First-principles data

| compound | symmetry | case | experimental value | method | remark | result |
|---|---|---|---|---|---|---|
| cubic Cr₂As | Fm3̄m, #225 | - | - | LDA | not the ground state | net magnetic moment μ 1.23 μ_B/atom |
| Cu2B2S3Se | Pc | +1.5% uniaxial strain along [100] | - | GGA-PBEsol | - | median energy of optical excitations 4.924 eV; strain-induced change in total energy 1.619 meV atom⁻¹; σ (uniaxial, tension positive) 2.500 GPa |
| orthorhombic V₂Se₅ | Pmmn, #59 | - | - | LDA | doubtful: it includes the strain energy of another functional's geometry | formation enthalpy -0.25 eV/atom |
| tetragonal NiAu₇ | I4/mmm, #139 | - | - | HSE | - | mean density of states in a window of roughly ±0.4 eV centred on EF 0.281 states/eV per atom |
| monoclinic H₈Ni₃P₂O₁₂ | P2₁/c, #14 | - | - | r²SCAN | doubtful | harmonic mean of the directional hole effective masses 5.167 mₑ |
| La2CoIr3B4C2 | C222 | - | - | PBEsol+DMFT | - | maximum long-time d-shell magnetic moment in the paramagnetic phase 0.505 Bohr magnetons; largest instantaneous d-shell magnetic moment 1.500 Bohr magnetons; effective mass enhancement 1.321 |
| orthorhombic ZrPtGe | Pnma, #62 | +1% biaxial strain in the (001) plane, other dimensions held | - | LAK | - | mean density of states in a window of roughly ±0.4 eV centred on EF 0.238 states/eV per atom |
| tetragonal Mg₂Ge₅ZnO₈ | P4mm, #99 | at 1 GPa | - | B3LYP | - | calculated lowest direct band-gap energy E_dir 2.441 eV; median energy of optical excitations 7.465 eV |
| monoclinic TiSeS₄ | P2/m, #10 | -1.2% biaxial strain in the (100) plane | - | TASK | - | calculated lowest direct band-gap energy E_dir 0.996 eV |
| trigonal SrPbMgH₆ | P3m1, #156 | - | - | GGA-PBEsol | - | incompressibility 38 GPa |
| orthorhombic Nb₂Sn₃Pb | Fdd2, #43 | - | - | HISS+SOC | - | mean density of states in a window of roughly ±0.4 eV centred on EF 0.411 states/eV per atom |
| rhombohedral BaOsF₆ | R3̄m, #166 | at 2.5 GPa | - | r2SCAN+D3(BJ)-ATM | doubtful: the result may have an error that comes from the set-up or the analysis | maximum spin magnetic moment on a single atom 1.202 Bohr magnetons |
| monoclinic LaNiAl | C2/m, #12 | +3.38% shear strain between [010] and [100] | unstrained LaNiAl (phase not stated): band gap 0 eV (a metal, no gap) | PBEsol+DMFT | - | calculated energy gap 0.00 eV |
| cubic RhPt₃ | Pm3̄m, #221 | +1.2% biaxial strain in the (001) plane | - | LAK | - | V/N 15.8 Å³ per atom |
| trigonal calcium astatide | P3̄m1, #164 | - | - | PET-MAD-S 1.6+D3(BJ) (machine-learned potential) | - | V/N 41.9 Å³ per atom |
| orthorhombic ZrPd₆Ga | Cmmm, #65 | P4/mmm order | - | GGA-PBEsol | doubtful: it relaxed to a cell whose proportions differ from the given one's by over 8% | V/N 15.0 Å³ per atom |